First-principles data

* PtSn [Pm-3m], in the CoSn lattice: SevenNet-l3i5 (machine-learned potential) elastic constant C11 329.1 GPa, elastic constant C12 341.2 GPa, elastic constant C44 53.70 GPa
* Ba2HgB2O6 [R-3m]: MACE-MPA-0 (machine-learned potential) elastic constant C11 113.6 GPa, elastic constant C12 135.2 GPa, elastic constant C13 47.77 GPa, elastic constant C33 74.97 GPa, elastic constant C44 -4.36 GPa
* AuInTe2 [P3m1]: MACE-MPA-0 (machine-learned potential) elastic constant C11 68.52 GPa, elastic constant C12 44.12 GPa, elastic constant C13 9.96 GPa, elastic constant C33 30.53 GPa, elastic constant C44 -1.42 GPa
* CdPtInPb [F-43m]: PET-OMat-S (machine-learned potential) elastic constant C11 58.69 GPa, elastic constant C12 67.20 GPa, elastic constant C44 -79.79 GPa
* AgFeOTe [R3m]: PET-OMat-S (machine-learned potential) (remark: not the ground state) elastic constant C11 62.87 GPa, elastic constant C12 64.50 GPa, elastic constant C13 16.06 GPa, elastic constant C33 77.55 GPa, elastic constant C44 -148.0 GPa
* Lu2AlAs3 [P-6m2]: PET-MAD-S 1.6 (machine-learned potential) elastic constant C11 149.4 GPa, elastic constant C12 43.69 GPa, elastic constant C13 39.19 GPa, elastic constant C33 200.2 GPa, elastic constant C44 -122.5 GPa
* Fe2CoSi [P4/mmm]: PET-OMat-S (machine-learned potential) (remark: doubtful: the cell is unstable against strain in DFT) elastic constant C11 171.3 GPa, elastic constant C12 197.4 GPa, elastic constant C13 152.4 GPa, elastic constant C33 270.6 GPa, elastic constant C44 96.29 GPa
* PbCdTe2 [P3m1]: MACE-MPA-0 (machine-learned potential) elastic constant C11 35.67 GPa, elastic constant C12 19.66 GPa, elastic constant C13 22.30 GPa, elastic constant C33 43.56 GPa, elastic constant C44 -1.02 GPa
* TiCoAl2 [Fm-3m]: GGA-PBE (remark: doubtful: the cell is unstable against strain in DFT) elastic constant C11 111.2 GPa, elastic constant C12 139.3 GPa, elastic constant C44 41.43 GPa
* bcc Ni: MACE-MPA-0 (machine-learned potential) (remark: doubtful: the cell is unstable against strain in DFT) elastic constant C11 181.4 GPa, elastic constant C12 219.6 GPa, elastic constant C44 159.0 GPa
* Mg5Hg2O7 [R-3m]: MACE-MPA-0 (machine-learned potential) elastic constant C11 231.0 GPa, elastic constant C12 84.89 GPa, elastic constant C13 77.35 GPa, elastic constant C33 256.3 GPa, elastic constant C44 -90.16 GPa
* YBiGaN3 [P3m1]: PET-OMAD-S (machine-learned potential) elastic constant C11 168.4 GPa, elastic constant C12 183.2 GPa, elastic constant C13 81.08 GPa, elastic constant C33 268.2 GPa, elastic constant C44 39.29 GPa